Calculated properties

formula; space group; system; theory; remark; formation energy [eV]
gersdorffite (nickel sulfarsenide); P2_13; neutral V_S center, 24-atom host supercell, chemical potentials taken from the elemental phases; LDA; doubtful: it includes the strain energy of another functional's geometry; 2.6
Zn3YMg3; P6_3/m; neutral V_Y center, 28-atom host supercell, chemical potentials taken from the elemental phases; r²SCAN; -; 2.3
AlGa3Ni3Pd; R3; neutral C_i center, 32-atom host supercell, chemical potentials taken from the elemental phases; r²SCAN; -; 2.9
Mo3TiTe8; Pmm2; neutral V_Te center (site 2 of 4), 24-atom host supercell, chemical potentials taken from the elemental phases; HSE06; doubtful: it includes the strain energy of another functional's geometry; 3.2
BaScAsO5; C2/c; neutral O vacancy (site 2 of 3), 32-atom cell, from the pure elements; MACE-MPA-0 (machine-learned potential); -; 2.9
Al2NP; Pmn2_1; neutral V_N center, 32-atom host supercell, chemical potentials taken from the elemental phases; LDA; doubtful: it includes the strain energy of another functional's geometry; 4.6
Al2WTi4C3; R3m; neutral V_Ti center (site 3 of 4), 40-atom host supercell, chemical potentials taken from the elemental phases; MACE-MPA-0 (machine-learned potential); -; 4.5
InAl2As3; Cmc21; neutral Al-on-As antisite (next to 2 Al and 2 In), 36-atom cell, from the pure elements; PBEsol; -; 3.1
Zn4AgPd5; P4/mmm; neutral Zn_Pd center (13-fold site), 40-atom host supercell, chemical potentials taken from the elemental phases; PET-OMat-S (machine-learned potential); -; 0.4
ZnRu2La5; Fmmm; neutral N_i center, 32-atom host supercell, chemical potentials taken from the elemental phases; MACE-MPA-0 (machine-learned potential); -; -1.7
AlNi6Te2; Cm; neutral Te_i center, 36-atom host supercell, chemical potentials taken from the elemental phases; MACE-MPA-0 (machine-learned potential); -; 2.1
Hg4SiSe6; Cc; neutral Se vacancy (site 4 of 6), 44-atom cell, from the pure elements; HSE06; -; 1.2
ordered Sc0.375In0.375Ga0.25N; Cm; neutral V_In center (site 2 of 3), 48-atom host supercell, chemical potentials taken from the elemental phases; r2SCAN+rVV10; -; 5.1
Mo2Hf; Fd-3m; neutral H_i center, 24-atom host supercell, Hf-rich regime; PBEsol; -; -0.3
Sr3RhIn3Sn2; P31m; neutral Sr vacancy, 27-atom cell, from the pure elements; rev-vdW-DF2; doubtful: it includes the strain energy of another functional's geometry; 2.8
ordered W0.125Mo0.875; P4/mmm; neutral V_W center, 32-atom host supercell, W-rich regime; mBEEF; doubtful: it includes the strain energy of another functional's geometry; 3.3
Co8Ge; I4/mmm; neutral H_i center, 27-atom host supercell, Co-rich regime; r2SCAN+rVV10; doubtful: it includes the strain energy of another functional's geometry; 0.3
ordered InP0.375As0.625; R3m; neutral O_i center, 48-atom host supercell, chemical potentials taken from the elemental phases; r²SCAN; -; -1.5
MnRbP; P4/nmm; neutral V_P center, 24-atom host supercell, chemical potentials taken from the elemental phases; PBEsol; doubtful: the run may have ended in a false, metastable or unconverged electronic or spin state; 3.8
Al3B3P4As2; Cm; neutral V_Al center (site 1 of 3), 48-atom host supercell, chemical potentials taken from the elemental phases; r²SCAN; -; 2.4
Ti2Hf2CN3; P4/mmm; neutral Hf_Ti center, 32-atom host supercell, chemical potentials taken from the elemental phases; PBEsol; -; -0.2
heterogenite (HCoO2); R-3m; neutral V_O center, 64-atom host supercell, chemical potentials taken from the elemental phases; r2SCAN+rVV10; -; 3.7
GaCu2NiSc4; R-3m; neutral V_Ga center, 32-atom host supercell, chemical potentials taken from the elemental phases; HSE06; doubtful: it includes the strain energy of another functional's geometry; 2.1
TaPt2; Immm; neutral H interstitial, 27-atom cell, Ta-rich; r²SCAN; -; 0.7